Computed values

Formula; Case; Functional; Remark; Result
oxygen vacancy with added hydrogen near the interface between HfSiO4 and (001) silicon; 0.4 Å into amorphous HfSiO4 from interface 1, the upper Si(001) face against HfSiO4; HISS; "one site in one model; a lower structure may be missing; not checked against measurements"; binding energy referenced to a single H atom in vacuum (p-type limit with EF at the Si VBM, positive for exothermic binding) 3.17 eV
Si3N4(10-10) (β phase, NH2: 4.5 nm⁻², NH: 4.5 nm⁻²); "Cl atom (bonded to Al; accepting 2 H bonds from N) of intact adsorbed AlMe2Cl, at a coverage of 0.76/nm²"; PBEsol ΔSCF on r²SCAN+rVV10 geometries; its lab check passed, but had no case like this; binding energy Eb of the chlorine 2p3/2 level with respect to the vacuum level of the surface without adsorbates (calibrated to one measured line) 203.20 eV